Simulation summary

Within GFN1-xTB (tight binding), Pb₂SeTe in R3̄m ((0001) in-plane biaxial strain of +3%) is found to have a minimum optical phonon frequency ω_min at the Γ point (imaginary modes negative) of -75.24 cm⁻¹.
hafnium silicate (HfSiO₄) in I4₁/amd ((110) in-plane biaxial strain of -2%) was studied in HSE06, where its minimum optical phonon frequency ω_min at the Γ point (imaginary modes negative) equals 136.9 cm⁻¹.
Within r²SCAN, Al₂As₃In₂P in P3m1 is found to have a minimum optical phonon frequency ω_min at the Γ point (imaginary modes negative) of 43.26 cm⁻¹.
MgHgS2 in I-42d was studied in PET-OMat-S (machine-learned potential), where its minimum optical phonon frequency ω_min at the Γ point (imaginary modes negative) equals 36.83 cm⁻¹, its directionally averaged lattice thermal conductivity κL at 300 K equals 1.218 W m-1 K-1, its κL perpendicular to c at 300 K equals 1.210 W m-1 K-1, its phonon thermal conductivity along the c-axis at 300 K equals 1.235 W m-1 K-1 and its mean κ_lat of the monoisotopic crystal at T = 300 K equals 1.238 W m-1 K-1.
AsGaInSb in P4/nmm was studied in PET-MAD-S 1.6 (machine-learned potential), where its minimum optical phonon frequency ω_min at the Γ point (imaginary modes negative) equals 35.60 cm⁻¹.
Within HSE06, MoNi₅ in Cmmm is found to have a minimum optical phonon frequency ω_min at the Γ point (imaginary modes negative) of 159.8 cm⁻¹.
AsCuZn in Cmcm was studied in rVV10, where its minimum optical phonon frequency ω_min at the Γ point (imaginary modes negative) equals 50.18 cm⁻¹.
FrAg4Br5 in Immm was studied in r²SCAN, where its minimum optical phonon frequency ω_min at the Γ point (imaginary modes negative) equals -72.16 cm⁻¹.
Within GGA-PBEsol, InPdSn in F4̄3m is found to have a minimum optical phonon frequency ω_min at the Γ point (imaginary modes negative) of 129.0 cm⁻¹.
Within MACE-MPA-0 (machine-learned potential), V5Ge in Cmmm (at 15 GPa) is found to have a minimum optical phonon frequency ω_min at the Γ point (imaginary modes negative) of 139.2 cm⁻¹.
Li3NbSe3Te in R3m was studied in GGA-PBEsol, where its minimum optical phonon frequency ω_min at the Γ point (imaginary modes negative) equals 40.07 cm⁻¹, its direction-averaged optical dielectric constant equals 3.889, its long-wavelength refractive index n∞ averaged over polarisation directions equals 1.972 and its extraordinary minus ordinary refractive index equals 0.071.
Within GGA-PBEsol, C₂N₄Ta₃Ti₃ in P3m1 is found to have a minimum optical phonon frequency ω_min at the Γ point (imaginary modes negative) of 79.05 cm⁻¹.
Within r2SCAN+rVV10, GeGa2Te4 in R-3m is found to have a minimum optical phonon frequency ω_min at the Γ point (imaginary modes negative) of -53.96 cm⁻¹.
Within PET-OMAD-S (machine-learned potential), La₂ScSn₂ in Immm is found to have a minimum optical phonon frequency ω_min at the Γ point (imaginary modes negative) of -41.40 cm⁻¹.
Within GGA-PBEsol, BaLiSb in P6̄m2 (cell parameters taken from LiBaAs) is found to have a minimum optical phonon frequency ω_min at the Γ point (imaginary modes negative) of 100.9 cm⁻¹.
Within GGA-PBEsol, Al₂Au₂SSe₃ in C2 is found to have a minimum optical phonon frequency ω_min at the Γ point (imaginary modes negative) of 35.61 cm⁻¹, a direction-averaged optical dielectric constant of 8.635 and a long-wavelength refractive index n∞ averaged over polarisation directions of 2.939.
Within GGA-PBEsol, Ba3Sc2WO9 in P-3m1 is found to have a minimum optical phonon frequency ω_min at the Γ point (imaginary modes negative) of 93.03 cm⁻¹, a direction-averaged optical dielectric constant of 5.043, a directionally averaged lattice thermal conductivity κL at 300 K of 4.257 W m-1 K-1, a κL perpendicular to c at 300 K of 4.262 W m-1 K-1, a phonon thermal conductivity along the c-axis at 300 K of 4.246 W m-1 K-1 and a mean κ_lat of the monoisotopic crystal at T = 300 K of 4.266 W m-1 K-1.
In4AlAs4Sb in R3m was studied in PET-MAD-S 1.6 (machine-learned potential), where its minimum optical phonon frequency ω_min at the Γ point (imaginary modes negative) equals 30.27 cm⁻¹, its directionally averaged lattice thermal conductivity κL at 300 K equals 11.16 W m-1 K-1, its κL perpendicular to c at 300 K equals 12.52 W m-1 K-1, its phonon thermal conductivity along the c-axis at 300 K equals 8.446 W m-1 K-1 and its mean κ_lat of the monoisotopic crystal at T = 300 K equals 11.19 W m-1 K-1.
Within HSE06, L21 Co₂HfSn is found to have a minimum optical phonon frequency ω_min at the Γ point (imaginary modes negative) of 163.2 cm⁻¹.
Within GGA-PBEsol, Ge4As7N in R3 (on the lattice of Si4As7N) is found to have a minimum optical phonon frequency ω_min at the Γ point (imaginary modes negative) of 46.60 cm⁻¹.
CSi₇ in Cm was studied in GFN1-xTB (tight binding), where its minimum optical phonon frequency ω_min at the Γ point (imaginary modes negative) equals 99.78 cm⁻¹.
Within PET-OMat-S (machine-learned potential), AgCo₂MnN in P4/mmm is found to have a minimum optical phonon frequency ω_min at the Γ point (imaginary modes negative) of 139.6 cm⁻¹.
β-bismuth tetratitanate (+1% [010] uniaxial strain) was studied in r²SCAN, where its minimum optical phonon frequency ω_min at the Γ point (imaginary modes negative) equals -61.16 cm⁻¹.
CdZn3S3Se in Pmm2 was studied in WC, where its minimum optical phonon frequency ω_min at the Γ point (imaginary modes negative) equals 48.23 cm⁻¹.